Computed values

DFT-PBEsol run on Pt(111)/a-SiO2/Pt(111) stack (remark: one small model of the interface) finished: sheet density of Bader electrons gained by the electrode = 0.08 per nm²
DFT-HSE06 run on stack of monoclinic HfO2(001) between Ti3AlC(001) electrodes (remark: one small model of the interface; run without spin) finished: sheet density of Bader electrons gained by the electrode = -2.77 per nm²
DFT-HSE06 run on a stack of amorphous Al2O3 between TiN(001) electrodes (remark: one small model of the interface) finished: sheet density of Bader electrons gained by the electrode = 0.38 per nm²
DFT-r2SCAN run on MIM capacitor stack with an amorphous HfO2 dielectric, TaN(001) electrodes and 4.8 added O atoms per nm² (remark: one small model of the interface) finished: sheet density of Bader electrons gained by the electrode = -5.71 per nm²
DFT-r2SCAN run on a stack of monoclinic ZrO2(010) between TiN(001) electrodes (remark: one small model of the interface) finished: sheet density of Bader electrons gained by the electrode = -0.91 per nm²
DFT-PBEsol run on a stack of amorphous Al2O3 between Ru(0001) electrodes (remark: one small model of the interface) finished: sheet density of Bader electrons gained by the electrode = 0.08 per nm²
DFT-PBEsol run on Pt(111)/a-ZrO2/Pt(111) stack (remark: one small model of the interface) finished: sheet density of Bader electrons gained by the electrode = 0.69 per nm²
DFT-PBEsol run on a stack of monoclinic HfO2(001) between TaC(001) electrodes (remark: one small model of the interface) finished: sheet density of Bader electrons gained by the electrode = -0.98 per nm²
LAK run on stack of orthorhombic Hf0.5Zr0.5O2 between TiN(111) electrodes (remark: one small model of the interface) finished: sheet density of Bader electrons gained by the electrode = -6.11 per nm²
DFT-HSE06 run on a stack of amorphous SiO2 between Ru(0001) electrodes with 1.1 more O per nm² (remark: one small model of the interface; run without spin) finished: sheet density of Bader electrons gained by the electrode = -1.59 per nm²
LAK run on W(110)/amorphous HfO2/W(110) structure with its oxygen content raised by 6.2 atoms per nm² (remark: one small model of the interface) finished: sheet density of Bader electrons gained by the electrode = -8.21 per nm²
DFT-r2SCAN run on stack of amorphous HfO2 and amorphous SiO2 between TiN(001) electrodes with 1.7 more O per nm² (remark: one small model of the interface) finished: sheet density of Bader electrons gained by the electrode = -2.33 per nm²
DFT-r2SCAN run on Pt(111)/a-HfO2/Pt(111) stack (remark: one small model of the interface) finished: sheet density of Bader electrons gained by the electrode = 0.73 per nm²
DFT-HSE06 run on stack of monoclinic HfO2(001) between TiN(111) electrodes (remark: one small model of the interface) finished: sheet density of Bader electrons gained by the electrode = -5.07 per nm²
LAK run on a stack of amorphous SiO2 between W(110) electrodes with 1.8 more O per nm² (remark: one small model of the interface) finished: sheet density of Bader electrons gained by the electrode = -5.30 per nm²
DFT-HSE06 run on Mo(110)/amorphous SiO2/Mo(110) structure with its oxygen content raised by 1.8 atoms per nm² (remark: one small model of the interface) finished: sheet density of Bader electrons gained by the electrode = -4.63 per nm²